Calculated properties

BaCaRh₂In₄ intermetallic (No. 38)
functional: r2SCAN
ħω_p (intraband, unscreened): 3.95 eV
lowest bare plasma energy over all polarisations: 2.90 eV
lowest plasmon energy: 11.20 eV
quasi-static Q_LSPR (−ε_1/ε_2) at 633 nm: 0.11
solar absorptance of an opaque sample: 42 %
light transmittance τ_v of a 10 nm layer: 32 %